| crystal | system | method | remark | result |
|---|---|---|---|---|
| pair of neutral Kr and La atoms in vacuum | lowest state found, E(AB) − E(A) − E(B) | scalar-relativistic LDA | not checked against measurements | interatomic potential energy U(r) at r = 1.4 Å 58.30 eV; interatomic potential energy U(r) at r = 1.5 Å 40.92 eV; interatomic potential energy U(r) at r = 1.6 Å 28.60 eV; interatomic potential energy U(r) at r = 1.8 Å 13.87 eV; interatomic potential energy U(r) at r = 2 Å 6.596 eV; interatomic potential energy U(r) at r = 2.2 Å 3.003 eV |
| an isolated pair of neutral Ni and Hg atoms | lowest electronic state found, relative to the separate atoms | scalar-relativistic Hartree-Fock | not checked against measurements | interatomic potential energy U(r) at r = 0.35 Å 7899.1 eV; interatomic potential energy U(r) at r = 0.4 Å 5379.4 eV; interatomic potential energy U(r) at r = 0.45 Å 3794.9 eV; interatomic potential energy U(r) at r = 0.5 Å 2737.5 eV; interatomic potential energy U(r) at r = 0.6 Å 1450.5 eV; interatomic potential energy U(r) at r = 0.7 Å 799.3 eV |
| an isolated pair of neutral B and Mg atoms | lowest electronic state found, relative to the separate atoms | scalar-relativistic LDA | not checked against measurements | interatomic potential energy U(r) at r = 2.2 Å -1.009 eV |
| pair of neutral Zn and Pt atoms in vacuum | lowest state found, E(AB) − E(A) − E(B) | scalar-relativistic MP2 | not checked against measurements; lacks spin-orbit coupling, which matters here | interatomic potential energy U(r) at r = 1 Å 175.3 eV; interatomic potential energy U(r) at r = 1.1 Å 109.9 eV; interatomic potential energy U(r) at r = 1.2 Å 69.12 eV; interatomic potential energy U(r) at r = 1.3 Å 42.59 eV; interatomic potential energy U(r) at r = 1.4 Å 25.95 eV; interatomic potential energy U(r) at r = 1.5 Å 15.17 eV |
| an isolated pair of neutral Li and S atoms | lowest electronic state found, relative to the separate atoms | scalar-relativistic MP2 | not checked against measurements | interatomic potential energy U(r) at r = 1.3 Å 4.029 eV; interatomic potential energy U(r) at r = 1.4 Å 1.735 eV; interatomic potential energy U(r) at r = 1.5 Å 0.138 eV; interatomic potential energy U(r) at r = 1.6 Å -0.941 eV |
| pair of neutral Mg and Ga atoms in vacuum | lowest state found, E(AB) − E(A) − E(B) | scalar-relativistic MP2 | not checked against measurements | interatomic potential energy U(r) at r = 1.1 Å 39.59 eV; interatomic potential energy U(r) at r = 1.2 Å 27.05 eV; interatomic potential energy U(r) at r = 1.3 Å 19.02 eV; interatomic potential energy U(r) at r = 1.4 Å 13.60 eV; interatomic potential energy U(r) at r = 1.5 Å 9.805 eV; interatomic potential energy U(r) at r = 1.6 Å 7.087 eV |
| pair of neutral Zn and As atoms in vacuum | lowest state found, E(AB) − E(A) − E(B) | scalar-relativistic r²SCAN | not checked against measurements | interatomic potential energy U(r) at r = 2 Å 0.345 eV; interatomic potential energy U(r) at r = 2.2 Å -0.213 eV; interatomic potential energy U(r) at r = 2.4 Å -0.470 eV |
| an isolated pair of neutral Sc and I atoms | lowest electronic state found, relative to the separate atoms | scalar-relativistic CCSD(T) | not checked against measurements | interatomic potential energy U(r) at r = 1.3 Å 59.31 eV; interatomic potential energy U(r) at r = 1.4 Å 41.24 eV; interatomic potential energy U(r) at r = 1.5 Å 28.21 eV; interatomic potential energy U(r) at r = 1.6 Å 18.50 eV; interatomic potential energy U(r) at r = 1.8 Å 6.801 eV; interatomic potential energy U(r) at r = 2 Å 0.975 eV |
| pair of neutral Sb and Ba atoms in vacuum | lowest state found, E(AB) − E(A) − E(B) | scalar-relativistic r²SCAN | not checked against measurements | interatomic potential energy U(r) at r = 0.8 Å 785.2 eV; interatomic potential energy U(r) at r = 0.9 Å 502.9 eV; interatomic potential energy U(r) at r = 1 Å 326.3 eV; interatomic potential energy U(r) at r = 1.1 Å 218.1 eV; interatomic potential energy U(r) at r = 1.2 Å 149.7 eV; interatomic potential energy U(r) at r = 1.3 Å 104.7 eV |
| pair of neutral Zn and Re atoms in vacuum | lowest state found, E(AB) − E(A) − E(B) | scalar-relativistic ωB97M-V | not checked against measurements | interatomic potential energy U(r) at r = 0.35 Å 7874.4 eV; interatomic potential energy U(r) at r = 0.4 Å 5320.2 eV; interatomic potential energy U(r) at r = 0.45 Å 3727.1 eV; interatomic potential energy U(r) at r = 0.5 Å 2678.6 eV; interatomic potential energy U(r) at r = 0.6 Å 1423.0 eV; interatomic potential energy U(r) at r = 0.7 Å 772.9 eV |
| an isolated pair of neutral P and Ru atoms | lowest electronic state found, relative to the separate atoms | scalar-relativistic LDA | not checked against measurements | interatomic potential energy U(r) at r = 1.1 Å 56.98 eV; interatomic potential energy U(r) at r = 1.2 Å 32.93 eV; interatomic potential energy U(r) at r = 1.3 Å 17.98 eV; interatomic potential energy U(r) at r = 1.4 Å 8.548 eV; interatomic potential energy U(r) at r = 1.5 Å 2.566 eV; interatomic potential energy U(r) at r = 1.6 Å -1.163 eV |
| pair of neutral P and Te atoms in vacuum | lowest state found, E(AB) − E(A) − E(B) | scalar-relativistic Hartree-Fock | not checked against measurements | interatomic potential energy U(r) at r = 0.25 Å 8263.0 eV; interatomic potential energy U(r) at r = 0.3 Å 5523.6 eV; interatomic potential energy U(r) at r = 0.35 Å 3805.4 eV; interatomic potential energy U(r) at r = 0.4 Å 2678.9 eV; interatomic potential energy U(r) at r = 0.45 Å 1942.9 eV; interatomic potential energy U(r) at r = 0.5 Å 1451.2 eV |
| pair of neutral C and Nb atoms in vacuum | lowest state found, E(AB) − E(A) − E(B) | scalar-relativistic Hartree-Fock | not checked against measurements | interatomic potential energy U(r) at r = 0.125 Å 11351.2 eV; interatomic potential energy U(r) at r = 0.15 Å 8196.3 eV; interatomic potential energy U(r) at r = 0.2 Å 4800.5 eV; interatomic potential energy U(r) at r = 0.25 Å 3113.1 eV; interatomic potential energy U(r) at r = 0.3 Å 2073.4 eV; interatomic potential energy U(r) at r = 0.35 Å 1416.6 eV |
| an isolated pair of neutral Na and Zn atoms | lowest electronic state found, relative to the separate atoms | scalar-relativistic MP2 | not checked against measurements | interatomic potential energy U(r) at r = 2.8 Å 0.124 eV |
| pair of neutral Ca and Rh atoms in vacuum | lowest state found, E(AB) − E(A) − E(B) | scalar-relativistic r²SCAN | not checked against measurements | interatomic potential energy U(r) at r = 0.25 Å 9396.5 eV; interatomic potential energy U(r) at r = 0.3 Å 6266.8 eV; interatomic potential energy U(r) at r = 0.35 Å 4244.6 eV; interatomic potential energy U(r) at r = 0.4 Å 2954.3 eV; interatomic potential energy U(r) at r = 0.45 Å 2127.0 eV; interatomic potential energy U(r) at r = 0.5 Å 1569.7 eV |
| an isolated pair of neutral B and Si atoms | lowest electronic state found, relative to the separate atoms | scalar-relativistic PBE0 | not checked against measurements | interatomic potential energy U(r) at r = 1.3 Å 4.176 eV; interatomic potential energy U(r) at r = 1.4 Å 1.177 eV; interatomic potential energy U(r) at r = 1.5 Å -0.828 eV; interatomic potential energy U(r) at r = 1.6 Å -2.250 eV |